Calculated properties

optB88-vdW//rev-vdW-DF2 gives SiH* on Ru(10-15) (slab area 1.35 × 10⁻¹⁴ cm² per cell) (remark: at best metastable in rev-vdW-DF2) an average formation energy per adsorbate at a coverage of 3.0 nm⁻², relative to gas-phase SiH4 and H2 of -2.16 eV and an average formation energy per adsorbate at a coverage of 14.8 nm⁻², relative to gas-phase SiH4 and H2 of -1.31 eV. rev-vdW-DF2 predicts that CH3O* on Rh(111) (slab area 1.01 × 10⁻¹⁴ cm² per cell) has an E_f/adsorbate (mean) at 1.0 per nm², gas references CH4, H2O and H2 of 0.84 eV, an E_f/adsorbate (mean) at 3.0 per nm², gas references CH4, H2O and H2 of 0.88 eV, an E_f/adsorbate (mean) at 4.0 per nm², gas references CH4, H2O and H2 of 0.89 eV, an E_f/adsorbate (mean) at 5.0 per nm², gas references CH4, H2O and H2 of 0.97 eV, an E_f/adsorbate (mean) at 6.0 per nm², gas references CH4, H2O and H2 of 1.01 eV and an E_f/adsorbate (mean) at 7.0 per nm², gas references CH4, H2O and H2 of 1.03 eV. RPBE//rev-vdW-DF2 predicts that an adlayer of SiF on W(110) (1.14 nm² cell) (remark: a forced packing, past saturation) has an E_f/adsorbate (mean) at 14.1 per nm², gas references HF, SiH4 and H2 of -1.35 eV. RPBE//rev-vdW-DF2 gives an adlayer of atomic W on Si-terminated tetragonal WSi2(112) (1.24 nm² cell) (remark: not checked against measurements; the surface itself rearranges; lies above a mixture of thinner and denser layers in rev-vdW-DF2; may be far too high, as forms that rebuild the surface were set aside) a ΔEf per adsorbate at 9.6 nm^-2 vs. W(s), mean of 0.93 eV. RPBE//rev-vdW-DF2 predicts that a layer of Br(ads) on Si-terminated hex-MoSi2(10-11) (slab area 1.07 × 10⁻¹⁴ cm² per cell) (remark: not checked against measurements; the surface itself rearranges) has an average formation energy per adsorbed species at 1.9 per square nanometre, relative to Br2 in the gas phase of -1.33 eV, an average formation energy per adsorbed species at 5.6 per square nanometre, relative to Br2 in the gas phase of -1.20 eV, an average formation energy per adsorbed species at 6.6 per square nanometre, relative to Br2 in the gas phase of -1.17 eV, an average formation energy per adsorbed species at 7.5 per square nanometre, relative to Br2 in the gas phase of -1.10 eV and an average formation energy per adsorbed species at 8.4 per square nanometre, relative to Br2 in the gas phase of -1.04 eV. optB88-vdW//rev-vdW-DF2 gives an adlayer of atomic C on Si-terminated C54-TiSi2(111) (1.36 nm² cell) (remark: not checked against measurements; the surface itself rearranges; at best metastable in rev-vdW-DF2; lies above a mixture of thinner and denser layers in rev-vdW-DF2) an average formation energy per adsorbate at a coverage of 11.0 nm⁻², relative to gas-phase CH4 and H2 of 2.00 eV. optB88-vdW//rev-vdW-DF2 gives an adlayer of Cp on Si-terminated NiSi2(111) (1.15 nm² cell) (remark: not checked against measurements) an average formation energy per adsorbate at a coverage of 0.9 nm⁻², relative to gas-phase CH4 and H2 of 5.10 eV, an average formation energy per adsorbate at a coverage of 1.7 nm⁻², relative to gas-phase CH4 and H2 of 5.18 eV, an average formation energy per adsorbate at a coverage of 2.6 nm⁻², relative to gas-phase CH4 and H2 of 5.31 eV, an average formation energy per adsorbate at a coverage of 3.5 nm⁻², relative to gas-phase CH4 and H2 of 5.38 eV, an average formation energy per adsorbate at a coverage of 4.3 nm⁻², relative to gas-phase CH4 and H2 of 5.58 eV and an average formation energy per adsorbate at a coverage of 5.2 nm⁻², relative to gas-phase CH4 and H2 of 5.65 eV. optB88-vdW//rev-vdW-DF2 gives an adlayer of Cp on Mo(111) (slab area 1.2 × 10⁻¹⁴ cm² per cell) (remark: not checked against measurements; a forced packing, past saturation) an average formation energy per adsorbate at a coverage of 5.0 nm⁻², relative to gas-phase CH4 and H2 of 4.92 eV and an average formation energy per adsorbate at a coverage of 5.8 nm⁻², relative to gas-phase CH4 and H2 of 8.95 eV. optB88-vdW//rev-vdW-DF2 predicts that an adlayer of MoCp on Si-terminated Mo3Si(110) (slab area 2.03 × 10⁻¹⁴ cm² per cell) (remark: not checked against measurements; lies above a mixture of thinner and denser layers in rev-vdW-DF2) has an average formation energy per adsorbed species at 2.5 per square nanometre, referred to solid molybdenum and the gases CH4 and H2 of 4.50 eV. rev-vdW-DF2 gives an adlayer of OH on Si-terminated HfSi(210) (axes b < c < a) (1.07 nm² cell) (remark: not checked against measurements; lies above a mixture of thinner and denser layers in rev-vdW-DF2) an average formation energy per adsorbate at a coverage of 5.6 nm⁻², relative to gas-phase H2O and H2 of -1.13 eV and an average formation energy per adsorbate at a coverage of 11.2 nm⁻², relative to gas-phase H2O and H2 of -0.95 eV. r2SCAN+rVV10//rev-vdW-DF2 gives an ethylcyclopentadienyl (EtCp) adlayer on Co(0001) (slab area 1.33 × 10⁻¹⁴ cm² per cell) (remark: not checked against measurements; its magnetic state may differ from rev-vdW-DF2's) an average formation energy per adsorbate at a coverage of 0.8 nm⁻², relative to gas-phase CH4 and H2 of 6.10 eV, an average formation energy per adsorbate at a coverage of 1.5 nm⁻², relative to gas-phase CH4 and H2 of 6.26 eV, an average formation energy per adsorbate at a coverage of 2.3 nm⁻², relative to gas-phase CH4 and H2 of 6.28 eV, an average formation energy per adsorbate at a coverage of 3.0 nm⁻², relative to gas-phase CH4 and H2 of 6.52 eV and an average formation energy per adsorbate at a coverage of 3.8 nm⁻², relative to gas-phase CH4 and H2 of 7.04 eV. optB88-vdW//rev-vdW-DF2 predicts that CH3CH(CH3)O/Ti5Si3(0001), Si/Ti-terminated surface (slab area 1.44 × 10⁻¹⁴ cm² per cell) (remark: not checked against measurements; its magnetic state may differ from rev-vdW-DF2's; the program warned about an electronic state) has an E_f/adsorbate (mean) at 2.8 per nm², gas references CH4, H2O and H2 of -0.46 eV, an E_f/adsorbate (mean) at 3.5 per nm², gas references CH4, H2O and H2 of -0.28 eV, an E_f/adsorbate (mean) at 4.2 per nm², gas references CH4, H2O and H2 of -0.12 eV, an E_f/adsorbate (mean) at 4.9 per nm², gas references CH4, H2O and H2 of 0.07 eV and an E_f/adsorbate (mean) at 5.6 per nm², gas references CH4, H2O and H2 of 0.32 eV.